Simulation summary

According to r2SCAN meta-GGA, Zr5Te4 (space group I4/m, no. 87) has a formation energy of -0.96 eV per atom.
According to r2SCAN meta-GGA, ScGeSi (space group Cmcm, no. 63) has a formation energy of -0.52 eV per atom.
According to r2SCAN meta-GGA, Cu2In2Se3S (space group C2) has a formation energy of -0.58 eV per atom.
According to r²SCAN+rVV10, Ca4SbBr5 (space group Cmmm, no. 65) has a formation energy of -2.01 eV per atom.
According to r²SCAN+rVV10, Bi3SbS6 (space group P2_1, no. 4) has a formation energy of -0.34 eV per atom.
At the r²SCAN+rVV10 level, BaLaThCu3Bi3Sb (space group Cc, no. 9) shows a formation energy of -0.70 eV per atom.
At the r²SCAN+U level, CuZn2(AsO4)2 (space group P-1) shows a formation energy of -1.49 eV per atom.
At the r²SCAN+U level, Ca2FeOsO6 (space group Cm, no. 8) shows a formation energy of -2.30 eV per atom.
At the r²SCAN+rVV10 level, NaYMg2Cd4Te8 (space group P-3m1, no. 164) shows a formation energy of -0.89 eV per atom.
According to HSE06 hybrid DFT, ThHfO4 (space group P2_1/c, no. 14) has a formation energy of -3.77 eV per atom.
At the r2SCAN meta-GGA level, Zn3BeAl8O16 (space group P6_3mc, no. 186) shows a formation energy of -2.97 eV per atom.
According to r2SCAN meta-GGA, ScTiCN (space group P4/mmm, no. 123) has a formation energy of -1.48 eV per atom.
According to r²SCAN+rVV10, SmHgW2O8 (space group P-1, no. 2) has a formation energy of -2.42 eV per atom.
At the DFT (PBEsol) level, KYO2 (space group R-3m, no. 166) shows a formation energy of -2.83 eV per atom.
According to r2SCAN meta-GGA, CrMnSi4 (space group C222) has a formation energy of -0.18 eV per atom.
At the r2SCAN meta-GGA level, La2(SeO3)3 (lanthanum selenite) (space group P-1, no. 2) shows a formation energy of -2.01 eV per atom. In the lab, La2(SeO3)3 (Pnma) shows a formation enthalpy of -2852.2 kJ/mol (powder, 298.15 K, anhydrous crystalline, solution calorimetry).
At the r²SCAN+rVV10 level, Er2HfS5 (space group C2/m, no. 12) shows a formation energy of -2.14 eV per atom.
At the r2SCAN meta-GGA level, ScCo2In (space group Pmma, no. 51) shows a formation energy of -0.28 eV per atom.
At the r2SCAN meta-GGA level, YFeB4 (space group Pbam, no. 55) shows a formation energy of -0.59 eV per atom.
According to r2SCAN meta-GGA, BaMgTaN3 (space group Cmcm, no. 63) has a formation energy of -1.32 eV per atom.
At the HSE06 hybrid DFT level, DyBiO4 (space group I4_1/a, no. 88) shows a formation energy of -2.01 eV per atom.
According to r²SCAN+rVV10, LiGaS2 (lithium thiogallate) (space group I-42d, no. 122) has a formation energy of -1.19 eV per atom.
According to r2SCAN meta-GGA, Hf5IrBi2 (space group I4/mcm, no. 140) has a formation energy of -0.42 eV per atom.
According to r2SCAN meta-GGA, CaLaC4 (space group P4/mmm, no. 123) has a formation energy of -0.20 eV per atom.